Computed values

| Formula | Symmetry | Case | Functional | E − E(Amm2 order, 62% unlike pairs) [meV/atom] |
|---|---|---|---|---|
| Mg6Zr3Sc5 | Amm2 | Amm2 order with 25% unlike pairs | MACE-MPA-0 (machine-learned potential) | 3.960 |